Computed values

Nb_4 adsorbed on a 2D h-BN monolayer (non-reacted adsorption configuration) was studied in rev-vdW-DF2 (remark: the same calculation in r2SCAN+rVV10 missed its lab check), where its energy of the heaped or upright form less the flat-lying form equals 0.32 eV.
Within DFT-PBEsol, a supported In_6 cluster on bare MgO(100) (non-reacted adsorption configuration) (remark: the same calculation in r2SCAN+rVV10 missed its lab check) is found to have an energy of the heaped or upright form less the flat-lying form of 0.37 eV.
adsorbed Ni cluster of size n = 5 on Ti(0001) (non-reacted adsorption configuration) was studied in DFT-PBEsol (remark: the same calculation in r2SCAN+rVV10 missed its lab check; the program warned about an electronic state; the slab's magnetism may be an artefact), where its energy of the heaped or upright form less the flat-lying form equals 2.41 eV.
Within RPBE, adsorbed Pt cluster of size n = 6 on Mo(110) (non-reacted adsorption configuration) (remark: the same calculation in r2SCAN+rVV10 missed its lab check) is found to have an energy of the heaped or upright form less the flat-lying form of 2.32 eV.
Pd_4/TiN(111)-Ti (clean surface, Ti-terminated) (non-reacted adsorption configuration) was studied in DFT-PBEsol (remark: the same calculation in r2SCAN+rVV10 missed its lab check; includes a change of the slab's own moment; a larger cell may hold a lower, longer shape; the slab's magnetism may be an artefact), where its energy of the heaped or upright form less the flat-lying form equals 2.42 eV.
Within DFT-PBEsol, a 6-atom Cu cluster on W(110), with half a layer of O in threefold hollows (2×1) (unreacted with the surface) (remark: the same calculation in r2SCAN+rVV10 missed its lab check; a larger cell may hold a lower, longer shape; rests on an intact structure that is metastable against reacting with the surface) is found to have an energy of the heaped or upright form less the flat-lying form of -0.04 eV.
Within HSE06+D3(BJ)//r2SCAN+rVV10, Ag2 cluster on H-terminated Si(111) (one H per top Si atom) (non-reacted adsorption configuration) (remark: the same calculation in r2SCAN+rVV10 missed its lab check) is found to have an energy of the heaped or upright form less the flat-lying form of -0.09 eV.
Pt3 cluster adsorbed on monolayer MoS2 (non-reacted adsorption configuration) was studied in DFT-PBEsol (remark: the same calculation in r2SCAN+rVV10 missed its lab check), where its energy of the heaped or upright form less the flat-lying form equals 0.11 eV.
Within DFT-PBEsol, a 3-atom W cluster on bare WC(0001), ending in W (non-reacted adsorption configuration) (remark: the same calculation in r2SCAN+rVV10 missed its lab check) is found to have an energy of the heaped or upright form less the flat-lying form of 3.42 eV.
Within DFT-PBEsol, a 5-atom Al cluster on 4H-SiC(0001), with one H on each top Si atom (unreacted with the surface) (remark: the same calculation in r2SCAN+rVV10 missed its lab check; a larger cell may hold a lower, longer shape; rests on an intact structure that is metastable against reacting with the surface) is found to have an energy of the heaped or upright form less the flat-lying form of -0.26 eV.
Within HSE06+D3(BJ)//r2SCAN+rVV10, Au6 cluster adsorbed on monolayer WS2 (non-reacted adsorption configuration) (remark: the same calculation in r2SCAN+rVV10 missed its lab check; the flat form isn't level) is found to have an energy of the heaped or upright form less the flat-lying form of 0.20 eV.
Within DFT-PBEsol, a 6-atom Pt cluster on Cu(100) (unreacted with the surface) (remark: the same calculation in r2SCAN+rVV10 missed its lab check; a larger cell may hold a lower, longer shape; rests on an intact structure that is metastable against reacting with the surface) is found to have an energy of the heaped or upright form less the flat-lying form of 1.20 eV.